Calculated properties

OSG network (SiCOH) of composition Si22C22O33H66 with as many CH3 groups as silicon atoms, reaction Si-CH3 + H2O → Si-OH + CH4 of one molecule with one Si-CH3 bond, at one 1.84 Å bond picked as typical, with the attacked Si bonded to 3 O and 1 C, and the leaving C to 3 H and 1 Si at angles of 111°, 111° and 111° to the bond | r²SCAN+rVV10 (remark: this method missed its lab check on reaction energies; the glass is a bond-switching model) | free energy of reaction (each gas at 1 bar, with the by-product removed to the gas, 25 °C): -1.14 eV | free energy of reaction (each gas at 1 bar, with the by-product removed to the gas, 400 °C): -1.06 eV | free energy of reaction (each gas at 1 bar, with the by-product removed to the gas, 900 °C): -0.93 eV
H-free a-SiO_xC_y with 9 at.% C (cell composition Si42C10O64), reaction Si-C + H2O → Si-OH + H-C of one molecule with one Si-C bond, at one 1.89 Å bond picked as typical, with the attacked Si bonded to 2 O and 2 C, and the leaving C to 4 Si at angles of 84°, 103° and 112° to the bond | r²SCAN+rVV10 (remark: this method missed its lab check on reaction energies; the glass is a bond-switching model) | free energy of reaction (each gas at 1 bar, 25 °C): 0.31 eV | free energy of reaction (each gas at 1 bar, 400 °C): 1.00 eV | free energy of reaction (each gas at 1 bar, 900 °C): 1.88 eV
Si44N62H26 model of a-SiN:H with 20% hydrogen content, reaction Si-H + NH3 → Si-NH2 + H2 of one molecule with one Si-H bond, at one 1.49 Å bond picked for a low product, with the attacked Si bonded to 1 H and 3 N, and the leaving H to 1 Si | r²SCAN+rVV10 (remark: this method missed its lab check on reaction energies; the glass is a bond-switching model; other bonds change too) | free energy of reaction (each gas at 1 bar, with the by-product removed to the gas, 25 °C): -0.89 eV | free energy of reaction (each gas at 1 bar, with the by-product removed to the gas, 400 °C): -0.73 eV | free energy of reaction (each gas at 1 bar, with the by-product removed to the gas, 900 °C): -0.57 eV
amorphous SiO_x (x = 1.75) in a supercell of composition Si40O70, reaction Si-O + HF → Si-F + H-O of one molecule with one Si-O bond, at one 1.65 Å bond picked for a low transition state, with the attacked Si bonded to 3 O and 1 Si, and the leaving O to 2 Si at an angle of 135° to the bond | r²SCAN+rVV10 (remark: this method missed its lab check on reaction energies; the glass is a bond-switching model) | free energy of reaction (each gas at 1 bar, 25 °C): -0.35 eV | free energy of reaction (each gas at 1 bar, 400 °C): 0.20 eV | free energy of reaction (each gas at 1 bar, 900 °C): 0.91 eV
amorphous HfSiO4, reaction Hf-O + H2 → Hf-H + H-O of one molecule with one Hf-O bond, at one 2.24 Å bond picked as typical, with the attacked Hf bonded to 6 O, and the leaving O to 1 Si and 2 Hf at angles of 104° and 127° to the bond | r²SCAN+rVV10 (remark: this method missed its lab check on reaction energies; a learned potential made the glass; other bonds change too; the search is unsure in glasses with a metal; the attacked bond doesn't fully break) | free energy of reaction (each gas at 1 bar, 25 °C): 1.97 eV | free energy of reaction (each gas at 1 bar, 400 °C): 2.47 eV | free energy of reaction (each gas at 1 bar, 900 °C): 3.13 eV
carbon-doped oxide (SiCOH) with two CH3 for every three Si (amorphous Si27C18O45H54 model), reaction Si-O + CH3OH → Si-OCH3 + H-O of one molecule with one Si-O bond, at one 1.63 Å bond picked for a low transition state and for a low product, with the attacked Si bonded to 4 O, and the leaving O to 2 Si at an angle of 126° to the bond | r²SCAN+rVV10 (remark: this method missed its lab check on reaction energies; the glass is a bond-switching model) | free energy of reaction (each gas at 1 bar, 25 °C): 0.00 eV | free energy of reaction (each gas at 1 bar, 400 °C): 0.64 eV | free energy of reaction (each gas at 1 bar, 900 °C): 1.44 eV
Si28B6P4O75 model of BPSG with three B and two P for every 14 Si, reaction P-O + H2 → P-H + H-O of one molecule with one P-O bond, at one 1.57 Å bond picked for a low product, with the attacked P bonded to 4 O, and the leaving O to 1 P and 1 Si at an angle of 163° to the bond | r²SCAN+rVV10 (remark: this method missed its lab check on reaction energies; the glass is a bond-switching model) | free energy of reaction (each gas at 1 bar, 25 °C): 0.36 eV | free energy of reaction (each gas at 1 bar, 400 °C): 0.86 eV | free energy of reaction (each gas at 1 bar, 900 °C): 1.53 eV
amorphous Y2Si2O7, reaction Y-O + H2O → Y-OH + H-O of one molecule with one Y-O bond, at one 2.19 Å bond picked as typical, with the attacked Y bonded to 7 O, and the leaving O to 1 Si and 2 Y at angles of 108° and 141° to the bond | r²SCAN+rVV10 (remark: this method missed its lab check on reaction energies; a learned potential made the glass; other bonds change too; the search is unsure in glasses with a metal; the attacked bond doesn't fully break) | free energy of reaction (each gas at 1 bar, 25 °C): 0.80 eV | free energy of reaction (each gas at 1 bar, 400 °C): 1.45 eV | free energy of reaction (each gas at 1 bar, 900 °C): 2.28 eV